Cs2KRbS6 (Cm, #8), (010) surface plane, 15.3 Å film | GGA-PBEsol | conduction band minimum below the vacuum level 3.08 eV
CuBS2 (I-42d), (110) surface, 5.3 Å film | revTPSS | conduction band minimum below the vacuum level 4.44 eV
TiO2(B) (C2/m), (100) surface, 11.6 Å film | LAK (remark: doubtful: the cell's symmetry or starting geometry may have kept it from a lower structure) | conduction band minimum below the vacuum level 4.15 eV [experiment: TiO2 (phase not stated): electron affinity = 3.9 eV]
InGaS3 (Cm), (010) surface, 3.8 Å film | HSE06@PBE | conduction band minimum below the vacuum level 3.64 eV
SnSSe (P6_3mc, #186), ultrathin sheet, 4 layers | HSE06@PBE (remark: doubtful) | conduction band minimum below the vacuum level 5.75 eV
BeCdSSe (R3m, #160), (11-20) surface plane, 7.7 Å film | GGA-PBE | conduction band minimum below the vacuum level 3.71 eV
ilmenite magnesium metastannate, (11-20) surface plane, 7.9 Å film | PBE+D3 | conduction band minimum below the vacuum level 5.41 eV
ordered GaAs0.25Sb0.75 (Cm, #8), (010) surface plane, 10.6 Å film | HSE06+D3(BJ) | conduction band minimum below the vacuum level 3.87 eV
BaAgO2 (Cmcm, #63), (001) surface plane, 4.4 Å film | rev-vdW-DF2 | conduction band minimum below the vacuum level 4.26 eV
Ga6TeS2Se3, ultrathin sheet | GGA-PBE (remark: doubtful) | conduction band minimum below the vacuum level 3.84 eV
α-cristobalite germanium dioxide (P4_12_12, #92), (001) surface plane, 5.5 Å film | HSE03 | conduction band minimum below the vacuum level 5.84 eV
ordered Ga0.75Al0.25As (P3m1, #156), (11-20) surface plane, 4.0 Å film | WC | conduction band minimum below the vacuum level 3.66 eV
yttrium orthoaluminate (Pnma, #62), (100) surface plane, 8.0 Å film | HSE06@PBE | conduction band minimum below the vacuum level 2.39 eV
chalcopyrite silver aluminum sulfide, (110) surface plane, 8.0 Å film | PBEsol+D3(BJ) | conduction band minimum below the vacuum level 4.00 eV
PbSnTe2 (P4/mmm, #123), (110) surface plane, 19.4 Å film | r2SCAN meta-GGA | conduction band minimum below the vacuum level 3.54 eV
SnSiGe2 (R3m), (11-20) surface, 6.2 Å film, hydrogen-capped | GGA-PBE | conduction band minimum below the vacuum level 3.41 eV
Na3BiO4 (I-42m), (100) surface, 7.9 Å film | GGA-PBE | conduction band minimum below the vacuum level 5.21 eV
ordered PtS0.5Se1.5 (Pm, #6), ultrathin sheet, 2 layers | r²SCAN+D3(BJ) (remark: doubtful) | conduction band minimum below the vacuum level 4.45 eV
wurtzite indium nitride, (11-20) surface plane, 5.3 Å film | GGA-PBEsol | conduction band minimum below the vacuum level 4.89 eV [experiment: InN (P63mc): electron affinity = 5.8 eV (approximate)]
Bi3SbTe3Se3, ultrathin sheet | SCAN | conduction band minimum below the vacuum level 4.80 eV
ordered Cd0.5Zn0.5S (R3m, #160), (11-20) surface plane, 6.0 Å film | WC | conduction band minimum below the vacuum level 3.59 eV
wurtzite ZnS (P63mc), (10-10) surface, 6.7 Å film | PBE0@PBE | conduction band minimum below the vacuum level 3.03 eV [experiment: ZnS (cubic, F-43m): electron affinity = 3.9 eV (298 K)]
Li2PdO2 (Immm, #71), (010) surface plane, 3.8 Å film | AM05 | conduction band minimum below the vacuum level 2.66 eV
WTeS (C2/m), sheet, 2 layers | HSE06@PBE | conduction band minimum below the vacuum level 3.44 eV